formula	space group	system	functional	remark	result
WMo3S4Te4	Cm	neutral Te vacancy (site 1 of 4), 24-atom cell	r2SCAN+rVV10	-	average outward movement of the atoms coordinating the defect site -0.048 Å; maximum host-atom displacement 0.113 Å
ZrPtSe$_{4}$	C2/m	2D sheet, thickness 1 layer	rev-vdW-DF2	-	ionization potential (IP) 5.42 eV
MgCd$_{2}$Cl$_{6}$	C2/m	2D sheet, 2-layer stack	r2SCAN+D3(BJ)	-	energy of cleavage 0.20 J/m²
TlCdSbCl6	P312	(11-20) surface, 10.2 Å film	SCAN	-	ionization potential (IP) 7.21 eV
Ca$_{3}$TaNb$_{3}$N$_{8}$	R$\bar{3}$m	-	r2SCAN	-	heat of formation -1.33 eV per atom
Nb$_{5}$Au	P$\bar{1}$	-	PBEsol	-	volume per atom 17.5 A^3/atom
In5GaP4As2	Cm	-	MACE-MPA-0 (machine-learned potential)	-	volume per atom 26.6 A^3/atom
Y$_{4}$PdNi	C2/c	-	PBEsol	-	volume per atom 24.5 A^3/atom
BaMoSbO6	P312	neutral Ba interstitial, 27-atom cell	SCAN	-	DOS within ~0.4 eV of E$_{F}$ 0.277 states/eV per atom
RhAuIn$_{4}$	-	thin film exposing the (101) face, approx. thickness: 7 Å, orientation: {111} (parent cubic basis)	PBEsol	-	work function φ 4.14 eV
Ti2Au2C	R-3m	-	LDA	doubtful: it includes the strain energy of another functional's geometry	heat of formation -0.62 eV per atom
MnBiO$_{4}$	I4$_{1}$/amd	-	r2SCAN	-	volume per atom 14.0 A^3/atom
Nb2In	I4/mmm	neutral Nb vacancy, 27-atom cell	SG4	-	DOS within ~0.4 eV of E$_{F}$ 0.928 states/eV per atom
Ba2BiSbO6	R-3	Zn substituting for Bi, 1 in 4	HSEsol	doubtful	cell spin magnetic moment 0.250 μ_B; highest spin magnetic moment among all atomic sites 0.017 μ_B
La$_{3}$GeS$_{2}$ (11$\bar{2}$0)	P$\bar{3}$m1	film 4.2 angstroms in thickness	HSE06	-	work function φ 2.46 eV
ordered Cd$_{0.2}$Zn$_{0.8}$O (100)	I$\bar{4}$	film 7.3 angstroms in thickness	optPBE-vdW	doubtful: it includes the strain energy of another functional's geometry	surface energy per unit area 1.45 J/m²
Lu$_{2}$Te$_{3}$	R$\bar{3}$	-	r2SCAN	-	volume per atom 33.9 A^3/atom
Hf$_{2}$Au$_{3}$ (110)	P4/nmm	film 9.9 angstroms in thickness	LDA	doubtful: it includes the strain energy of another functional's geometry	surface energy per unit area 1.80 J/m²
Sr$_{6}$IrRh	Amm2	neutral strontium vacancy ($\mathrm{V_{Sr}}$) (site 3 of 4), 24-atom cell, μ$_{i}$ = μ$_{i}$(pure element)	r2SCAN+D3(BJ)-ATM+SOC	doubtful: it includes the strain energy of another functional's geometry	formation enthalpy 1.47 eV
Ba2Rh2Zn	R-3m	(11-20) surface, 4.4 Å film	PBEsol	-	DOS within ~0.2 eV of E$_{F}$ 0.531 states/eV per atom
WPd5Cu4	P4/mmm	(110) surface, 3.9 Å film	HISS	-	work function φ 4.72 eV
Ir<sub>6</sub>CrTi	P4/mmm	platinum substituting for iridium (Pt<sub>Ir</sub>) (site 2 of 2), 1 in 24	BEEF-vdW	-	DOS within ~0.4 eV of E$_{F}$ 0.738 states/eV per atom; spin polarization near the Fermi level 28.55 %; cell spin magnetic moment 3.286 μ_B; highest spin magnetic moment among all atomic sites 1.322 μ_B
Pd$_{2}$B (110)	Pnnm	film 6.9 angstroms in thickness	PBEsol	-	DOS within ~0.2 eV of E$_{F}$ 0.318 states/eV per atom
ordered PbS$_{0.5}$Se$_{0.5}$ (110)	I4$_{1}$/amd	film 10.6 angstroms in thickness	optB88-vdW	-	CBM depth below vacuum 4.43 eV
ZnAlGaSiAs$_{4}$	I$\bar{4}$	-	LDA	doubtful: the result may have an error that comes from the set-up or the analysis	CBM effective mass 0.12 m₀
V4InC2Sb	P-6m2	W substituting for V (site 2 of 2), 1 in 16	HSE06	-	DOS within ~0.4 eV of E$_{F}$ 0.499 states/eV per atom
Ga$_{6}$N$_{3}$P$_{2}$As	Pm	neutral phosphorus vacancy ($\mathrm{V_{P}}$) (site 1 of 2), 24 atoms per supercell	N12	-	DOS within ~0.4 eV of E$_{F}$ 0.131 states/eV per atom
Ga3NPSb	P3m1	(11-20) surface, 5.6 Å film	LDA	-	CBM depth below vacuum 4.54 eV
Ti$_{3}$Ru$_{2}$Pt (110)	P4/mmm	film 8.8 angstroms in thickness	vdW-DF2	-	DOS within ~0.2 eV of E$_{F}$ 0.744 states/eV per atom
Sr$_{3}$Mg$_{2}$Au$_{3}$Sn (010)	Amm2	film 6.7 angstroms in thickness	HSE06	doubtful: it includes the strain energy of another functional's geometry	surface energy per unit area 0.76 J/m²
ErTl	Pm-3m	Pb substituting for Tl, 1 in 16	PBEsol	doubtful: the cells may be in different spin or electronic states, so their differences needn't come from the stated change	cell length a 3.774 Å; average distance from the dopant site to its 8 nearest neighbors 3.279 Å; ΔV/V (per-atom volumes) 0.718 %
Au5Sn	R32	Mn substituting for Au (next to 9 Au and 3 Sn), 1 in 20	AM05	doubtful: it includes the strain energy of another functional's geometry	energy of substitution 0.31 eV